Crystal; Case; Theory; Result
second intermediate in the aqueous cleavage of the Si-Ge bond of Si(GeH3)(OH)2-GeH3 (a cluster model of SiGe) by HF with HCl; "3 further explicit waters, etchant at 1 mol/L, its parts already together, associative path; at this point: adduct"; ωB97M-V/SMD//B3LYP-D4; "Wiberg bond index of the Si–Ge bond to the leaving group 0.75; IAO charge on the central Si atom 1.30 e; IAO charge q(Ge) of the leaving atom -0.02 e; WBI of the newly formed Si–F bond 0.42"
TS-2 of aqueous HF2⁻ attack, with NH4⁺, cleaving the Si–Ge bond in SiH(OH)2-GeH3, a SiGe cluster model; "3 further explicit waters, etchant at 1 mol/L, its parts already together, associative path; at this point: Si-Ge breaks"; ωB97M-V/SMD//B3LYP-D4; "Wiberg bond index of the Si–Ge bond to the leaving group 0.32; IAO charge on the central Si atom 1.61 e; IAO charge q(Ge) of the leaving atom -0.31 e"
the first transition state in the aqueous cleavage of the Si-Ge bond of Si(OH)-Ge at a corner of a ten-atom cage cut from silicon and capped with H, as on a (111) face, with Si elsewhere (a cluster model of SiGe) by HF2⁻; "3 further explicit waters, etchant at 1 mol/L, associative path; at this point: Si-F forms"; ωB97M-V/SMD//B3LYP-D4; "Wiberg bond index of the Si–Ge bond to the leaving group 0.83; IAO charge on the central Si atom 0.72 e; IAO charge q(Ge) of the leaving atom -0.04 e; Wiberg bond index (WBI) for the incipient Si–F bond 0.18"
TS2 of H2O2-mediated oxidation of the Si-Ge bond in the Si(GeH3)(OH)2-GeH3 cluster (SiGe model) in aqueous solution; "1 further explicit water, etchant at 1 mol/L, multistep oxidation; at this point: Ge-O forms, Si-Ge breaks, O-O breaks and H transfer"; ωB97M-V/SMD//B3LYP-D4; "Wiberg bond index of the Si–Ge bond to the leaving group 0.67; IAO charge on the central Si atom 1.27 e; IAO charge q(Ge) of the leaving atom 0.11 e"
first transition state in the aqueous cleavage of the Si-Ge bond of SiH3-GeH3 (a cluster model of SiGe) by F⁻ with NH4⁺; "3 further explicit waters, etchant at 1 mol/L, its parts already together, associative path; at this point: Si-F forms"; ωB97M-V/SMD//B3LYP-D4; "Wiberg bond index of the Si–Ge bond to the leaving group 0.92; IAO charge on the central Si atom 0.55 e; IAO charge q(Ge) of the leaving atom 0.13 e; Wiberg bond index (WBI) for the incipient Si–F bond 0.12"
second transition state in the aqueous cleavage of the Si-Ge bond of Si(OH)2-Ge on an edge of a ten-atom cage cut from silicon and capped with H, as on a (100) face, with Si elsewhere (a cluster model of SiGe) by OH⁻; "3 further explicit waters, etchant at 1 mol/L, associative path; at this point: Si-Ge breaks"; ωB97M-V/SMD//B3LYP-D4; "Wiberg bond index of the Si–Ge bond to the leaving group 0.30; IAO charge on the central Si atom 1.43 e; IAO charge q(Ge) of the leaving atom -0.39 e"